Computed values

SiF3–CH3 + HF (aqueous Si–C cleavage, low-k organosilicate cluster model), 4 further explicit waters, etchant at 1 mol/L, associative path by DLPNO-CCSD(T)/CBS//B3LYP-D4 plus ωB97M-V/SMD solvation (remark: this method missed its lab check; the change with temperature is unreliable) → base-10 logarithm of the per-bond Eyring rate in s⁻¹ at 80 °C and an etchant concentration of 1 mol L⁻¹ -10.7
methylated amorphous SiO2 (a model of SiOCH), with 2.8 Si-CH3 and 1.4 OH per nm², WCl5 adsorbed, 1.45 nm² cell, gas at 10 Pa by transition-state theory on HSE06-D3(BJ)//r2SCAN+rVV10 (remark: not checked against measurements; one patch of a glass that a learned potential made; the slab may have a lower form) → log10 of the equilibrium fractional coverage by the intact molecule at 250 °C, ignoring reactions -4.7
SiCl4 adsorption on fluorinated bixbyite Y2O3(111), bridging F coverage 3.1 nm⁻², coverage 0.52 per nm², intact by ωB97M-V//r2SCAN+rVV10 (remark: not checked against measurements; at best metastable, as a reacted form is lower in r2SCAN+rVV10) → binding energy to the surface (negative if bound) -1.79 eV
amorphous indium gallium zinc oxide with an atomic ratio of In:Ga:Zn = 2:1:2, O atom (bonded to 1 In, 1 Ga and 2 Zn; 2.94 Å from the defect) at an O vacancy holding one H (charge -1; as H on metal; the missing O was bonded to 1 In, 1 Ga and 1 Zn; nearest metals Ga at 1.8 Å, Zn at 2.0 Å, In at 2.5 Å, Zn at 3.0 Å and Zn at 3.3 Å) by DFT (r2SCAN) (remark: such values missed their lab check; a learned potential made the glass; it may ionize in a larger cell; metals trap two of the electrons, and in HSE06 such forms are almost never as stable as charge +1; includes a lasting rearrangement of the glass; the sign means little, as η is near 1) → ¹⁷O C_Q 2.13 MHz, η (EFG) 0.94
a free-standing (101) film of 8 cation layers cut from polar orthorhombic (Pca21) ZrO2, polar axis c, with 3 H2O taken up on each face per 37 Å² cell by LDA on r2SCAN+rVV10 geometries (remark: not checked against measurements; includes the effect of the field from its faces' net charge; it may have no barrier to the lower form; only metastable) → slab energy in excess of the bulk crystal and free H2O at 0 K, divided by the total area of both surfaces -0.285 J m-2, E_form from bulk monoclinic P21/c and free molecular H2O at 0 K -42.3 meV per cation
two-atom system of uncharged C and I in free space, lowest electronic state found by scalar-relativistic r2SCAN → excitation energy from the lowest to the next electron configuration found at 1.3 Å 0.92 eV
clean NiAl(110) slab, surface Al atom (bonded to 6 Ni and 2 Al, and to N of the adsorbate; 0.2 Å above the adsorbate-free surface's top heavy atom) beside intact adsorbed NH3, coverage 1.08 per nm² by r2SCAN on r2SCAN+rVV10 geometries → ground-state Bader charge of Al 1.77 e, q_Bader(Al) with the core hole (hole charge included) 0.34 e
amorphous Ta2O5 with 4.7×10¹⁴ OH/cm², HfCl4 adsorbed, 1.27 nm² cell, gas at 10 Pa by transition-state theory on rev-vdW-DF2//r2SCAN+rVV10 (remark: not checked against measurements; one patch of a glass that a learned potential made; the slab has a lower form) → log10 of the equilibrium fractional coverage by the intact molecule at 250 °C, ignoring reactions 0.0
ZB GaAs, Sr-on-Ga substitution, charge -1, Sr relaxed off the site, no free-carrier scattering, 1e20 defects/cm³ by r2SCAN + T-matrix and Boltzmann transport (remark: this method missed its lab check on dopants that give free carriers; the defect's scattering is probably a little low; rough, as an atom is too loosely held to be harmonic) → avg. phonon-defect scattering rate (ΔIFC only, f = 0.5 THz) 0.38 ns⁻¹, avg. phonon-defect scattering rate (ΔIFC only, f = 1 THz) 130 ns⁻¹, avg. phonon-defect scattering rate (ΔIFC only, f = 1.5 THz) 100 ns⁻¹, avg. phonon-defect scattering rate (ΔIFC only, f = 2 THz) 95 ns⁻¹, avg. phonon-defect scattering rate (ΔIFC only, f = 3 THz) 62 ns⁻¹, avg. phonon-defect scattering rate (ΔIFC only, f = 4 THz) 28 ns⁻¹
gas-phase reaction As(NMe2)3 → AsH(NMe2)2 + MeN=CH2 by PBE0-D3(BJ) (remark: not checked against measurements) → HTS − H_reactants at 298 K, single step 310.5 kJ/mol, STS − S_reactants at 298 K and 1 bar, single step -1 J/(mol K)
dissociation of adsorbed CH3F into CH3* and F* on Si-terminated t-WSi2(112) (tetragonal) by RPBE//rev-vdW-DF2 → activation energy (Ea) relative to the adsorbed reactant state 0.59 eV, apparent activation energy relative to the gas-phase reactant 0.65 eV
non-crystalline InGaZnO4 formed by cooling at 3 kelvin per picosecond, Ga atom (bonded to 4 O; 2.60 Å from the defect) at interstitial H (charge +1; as a hydroxyl; nearest metals Zn at 2.6 Å, Ga at 2.6 Å, Zn at 2.7 Å, In at 2.8 Å and In at 3.2 Å) by DFT (r2SCAN) (remark: not checked against measurements; a learned potential made the glass; includes a lasting rearrangement of the glass; without the cell's charged background, about 0.2 eV higher per unit of positive charge; with the core hole its sign may differ) → ΔEB(Ga 1s, initial state) with respect to the pristine-film Ga average 0.12 eV, initial-state Ga 1s core-level binding energy shift relative to the same atom in the defect-free structure 0.45 eV
Ga2O3 (C2/m), β-gallia-type structure, axes b < c < a, β = 104°, in shear on (100) along [010], other stresses relaxed by DFT (r2SCAN) → lowest Christoffel eigenvalue ρv² over all propagation directions at 12.2% shear strain 34.6 GPa, lowest Christoffel eigenvalue ρv² over all propagation directions at 14% shear strain 29.7 GPa
PH3* → PH2* + H* on Al/Co-terminated CoAl(110) by harmonic transition-state theory on optB88-vdW//rev-vdW-DF2 (remark: the same calculation in rev-vdW-DF2 missed its lab check on barriers; the saddle is mainly another motion than the bond's breaking) → log₁₀ of the forward rate constant kf (s⁻¹) at 200 °C 10.9, log₁₀ of the forward rate constant kf (s⁻¹) at 300 °C 11.1, log₁₀ of the forward rate constant kf (s⁻¹) at 400 °C 11.2, base-10 logarithm of the per-site reverse rate constant in s⁻¹ at 300 °C and unit coverages 2.7, log10 of the reactive sticking coefficient at 300 °C 0.0
RuAl (Pm-3m), in tension along [111], other stresses relaxed by DFT (r2SCAN) (remark: run without spin, though a magnetic state lies lower at the highest stress; past the first instability in r2SCAN) → effective elastic modulus of the slowest sound wave at tensile strain ε = 15% 24.8 GPa
gas-phase dissociative ionization e⁻ + GaMe2I → GaMeI + CH3⁺ + 2 e⁻ by CCSD(T)//ωB97X-D3(BJ) (remark: not checked against measurements) → Eth (thermochemical, 0 K) 12.97 eV
the aqueous cleavage of the Si-C bond of Si(OH)2F-CH3 (a cluster model of a low-k organosilicate) by HF, 3 further explicit waters, etchant at 1 mol/L, associative path by PBE0-D3(BJ)/SMD//B3LYP-D4 (remark: this method missed its lab check) → G(reactant complex) − G(separated reactants) at 25 °C 14.5 kJ/mol, relative Gibbs energy of TS1 (Si-F bond forming and H transfer, 25 °C, separated reactants taken as zero) 51.2 kJ/mol, ΔG(INT) vs. separated reactants (adduct, 25 °C) 43.1 kJ/mol, relative Gibbs energy of TS2 at 25 °C (Si-C cleavage and 2 H transfers, separated reactants = 0) 148.7 kJ/mol, G(product complex) − G(separated reactants) at 25 °C -83.2 kJ/mol
amorphous indium gallium zinc oxide with an atomic ratio of In:Ga:Zn = 2:1:1, O atom (bonded to 1 In and 2 Ga; 3.27 Å from the defect) at an O vacancy (charge +2; the missing O was bonded to 1 In, 1 Ga and 1 Zn; nearest metals Ga at 2.1 Å, Zn at 2.1 Å, In at 2.3 Å, In at 3.7 Å and In at 3.8 Å) by HSE06 on r2SCAN geometries (remark: such values missed their lab check; a learned potential made the glass) → ¹⁷O C_Q 4.42 MHz
bare Cu(111), reaction [CH3S]* + Ru(tmm)(CO)3 → [CH3S]Ru(tmm)(CO)2* + CO (Ru(tmm)(CO)3 = tricarbonyl(trimethylenemethane)ruthenium) at a full inhibitor layer of methanethiol (bound by MeSH → CH3S* + ½ H2; 6.1 per nm²), 1.48 nm² cell by rev-vdW-DF2//r2SCAN+rVV10 (remark: not checked against measurements; an unconfirmed saddle) → transition-state energy referenced to the reactants at infinite separation 1.60 eV, reaction barrier from the adsorbed state 2.07 eV
Ni3Al (Pm-3m), V_Ni–B complex by DFT (r2SCAN) (remark: not checked against measurements; run without spin, though r2SCAN would give the crystal moments) → base-10 logarithm of the number of vacancies per host atom needed to bind half of the boron atoms at 100 °C -7.4, base-10 logarithm of the number of vacancies per host atom needed to bind half of the boron atoms at 400 °C -4.6, base-10 logarithm of the number of vacancies per host atom needed to bind half of the boron atoms at 800 °C -3.4
OSG (SiCOH) with one methyl group per Si atom (modeled as Si22C22O33H66), one Ne atom, at one cell's bottleneck, centred 1.56 Å from the nearest atom of the undisturbed glass, closest contact Ne to H 2.48 Å, at the transition state by r2SCAN+rVV10 (remark: the glass is a bond-switching model) → Ne Bader charge -0.02 e, largest shift in position of a host atom 1.11 angstrom, deformation energy of the glass 0.07 eV
the gas-phase dissociative ionization e⁻ + ZnMePh → ZnPh + CH3⁺ + 2 e⁻ by ωB97M-V//ωB97X-D3(BJ) (remark: not checked against measurements) → Eth (thermochemical, 0 K) 12.91 eV
MgO (Fm-3m), diffusion of O-site Cl via O vacancies, path: the lowest for long-range travel, charge +3 by DFT (r2SCAN) (remark: an unconfirmed saddle; not checked against measurements) → barrier height for migration 2.19 eV
the gas-phase dissociative electron attachment e⁻ + Hf(iPr)Cl3 → HfCl3 + iPr⁻ by B2GP-PLYP-D3(BJ)//ωB97X-D3(BJ) (remark: not checked against measurements) → Eth (thermochemical, 0 K) 3.42 eV
La-doped layered hexagonal AlN (8.33% of cation sites, layers held flat), clamped to the wurtzite phase's (0001) plane at 0% biaxial strain, one quasi-random Al44La4N48 cell by HSE06 on r2SCAN+rVV10 geometries (remark: not checked against measurements) → valence-band edge referenced to that of the wurtzite film, with anion-site alignment 0.65 eV, lowest unoccupied level with respect to that of the wurtzite film, using the anions for alignment 0.13 eV
HCl on a β-Si3N4(0001) substrate with NH2 and NH areal densities of 6.0 and 6.0 nm⁻², respectively, coverage 0.67 per nm², intact by r2SCAN+rVV10 (remark: at best metastable, as a reacted form is lower in r2SCAN+rVV10) → net Bader charge of the adsorbate 0.00 e, vacuum level shift ΔE_vac due to adsorption -0.19 eV
the reaction cyclo[CH(SiI3)CHCHCHCH]* → (Cp)* + SiI3* on Si-terminated TaSi2(10-12) by RPBE//rev-vdW-DF2 → apparent activation energy relative to the gas-phase reactant 1.16 eV
SiO2/Si0.5Ge0.5(001) strained to Si, Si dangling bond (backed by two Si and one Ge, a model of the Pb1 centre) near the interface, 1.0 Å into the Si0.5Ge0.5 from interface 1, total charge 0, reaction: Si• + H2 → Si-H + H by LC-ωPBE (remark: one path at one site in one model; the same calculation in HSE06 missed its lab check) → ETS − EIS 1.19 eV, Ea,rev 0.20 eV, total-energy change from initial to final state 0.99 eV
reaction of [Zn(H2O)6]²⁺ with S2O3²⁻ in water to give [Zn(S2O3)(H2O)5] and H2O, ligand, in any protonation state: thiosulfate by r2SCAN-D4/SMD//B3LYP-D4 with 12 explicit outer waters (remark: the same calculation in ωB97M-V/SMD missed its lab check; the method's mean absolute error on like measurements is 1.9 log units) → log10 of the complex formation constant at 25 °C 4.0
BN (F-43m), C on B's site by r2SCAN with HSE06 band edges (remark: a charge may not be stable; such peaks were too low in GaN; this method missed its lab check on levels) → PL peak position for radiative hole capture by the 0 charge state 3.29 eV
clean (100) surface of germanium with p(2×2) ordering of buckled dimers, Hf atom (in Cl3Hf; bonded to 3 Cl, and to 2 Ge of the surface) of the adsorbed product of the step HfCl4 → HfCl3* + Cl*, coverage 0.78 per nm² by r2SCAN ΔSCF on r2SCAN+rVV10 geometries (remark: not checked against measurements; the product may have lower forms; less sure, as electrons probably drifted into a level that the hole pulls down; less sure for a transition metal in a compound) → EB(Hf 4f7/2) − EB(Hf 4f7/2 of Hf bonded to 4 Cl in gas-phase HfCl4) -2.86 eV, screening term in ΔEB(Hf 4f7/2) relative to Hf bound to 4 Cl in HfCl4(g) -2.63 eV
bare W(110), HfCl4 adsorbed on a full inhibitor layer of N,N-dimethylaniline (bound by PhNMe2 → C8H10N* + ½ H2; 2.0 per nm²), less one molecule per cell,, 1.48 nm² cell, gas at 10 Pa by transition-state theory on optB88-vdW//r2SCAN+rVV10 (remark: not checked against measurements; with estimated vibrations) → log10 of the equilibrium fractional coverage by the intact molecule at 250 °C, ignoring reactions 0.0